Calculations on the (110) surface of Pb5SeTe4 (I4/mmm) (9.6 Å film) with PET-MAD-S 1.6 (machine-learned potential) yield a γ$_{surf}$ of 0.27 J m-2. With MACE-MPA-0 (machine-learned potential), we obtain for a hexagonal close-packed Zn(10$\bar{1}$0) slab (11.3-Å-thick slab) a γ$_{surf}$ of 0.60 J m-2. Measurements on Zn (P63/mmc) find a mean surface energy of 0.83 J/m² (solid-vapor, at the melting point). With SevenNet-l3i5 (machine-learned potential), we obtain for the (11-20) surface of ferroelectric LiTaO3 (R3c) (5.2 Å film) a γ$_{surf}$ of 0.92 J m-2. With GGA-PBEsol, we obtain for a L12 Pd$_3$Au(111) slab (9.1-Å-thick slab) a γ$_{surf}$ of 1.52 J m-2. With GGA-PBE, we obtain for the (110) surface of HInO2 (Pmn21) (13.6 Å film) a γ$_{surf}$ of 0.84 J m-2. With GGA-PBEsol, we obtain for a W$_2$GeSi$_3$(010) slab (Amm2) (4.6-Å-thick slab) (remark: doubtful: it includes the strain energy of another functional's geometry) a γ$_{surf}$ of 2.32 J m-2. With r²SCAN+D3(BJ), we obtain for a Li$_3$As(11$\bar{2}$0) slab (P6/mmm) (6.8-Å-thick slab) (remark: doubtful: it includes the strain energy of another functional's geometry) a γ$_{surf}$ of 0.69 J m-2. With PET-OMat-S (machine-learned potential), we obtain for a Pt$_2$GeSi(010) slab (P2$_1$/m) (3.7-Å-thick slab) a γ$_{surf}$ of 0.81 J m-2. With r²SCAN+D3(BJ), we obtain for a Be$_2$Cd$_3$S$_4$Te(100) slab (I$\bar{4}$m2) (3.9-Å-thick slab) (remark: doubtful: it includes the strain energy of another functional's geometry) a γ$_{surf}$ of 0.41 J m-2. With DFT-LDA, we obtain for a FeNiB$_2$(010) slab (P2$_1$/m) (4.5-Å-thick slab) (remark: doubtful: it includes the strain energy of another functional's geometry) a γ$_{surf}$ of 3.59 J m-2. With MACE-MPA-0+D3(BJ) (machine-learned potential), we obtain for an AlNbO$_4$(010) slab (Pnc2) (6.9-Å-thick slab) a γ$_{surf}$ of 1.90 J m-2. With GGA-PBE, we obtain for a WCr$_2$P$_3$(11$\bar{2}$0) slab (P$\bar{6}$m2) (7.8-Å-thick slab) (remark: doubtful: it includes the strain energy of another functional's geometry) a γ$_{surf}$ of 2.46 J m-2.